Simulation summary

Formula  Case  Theory  Remark  Trap level E<sub>t</sub>(+2/+1) above E<sub>V</sub> of monoclinic HfO<sub>2</sub> [eV]  Trap level E<sub>t</sub>(0/-1) above E<sub>V</sub> of monoclinic HfO<sub>2</sub> [eV]
O_i near the m-HfO<sub>2</sub>(001)/a-SiO<sub>2</sub> interface  5.5 Å inside a-SiO<sub>2</sub> from interface 1, coordinated by 1 O (q = +2) or 2 Si (q = -2)  HISS  one site in one model; a metastable level in HSE06; includes a wider rearrangement of the stack; the defect moves or rebonds away from this site; its depth differs with its charge; the same calculation in HSE06 missed its lab check  2.99  4.03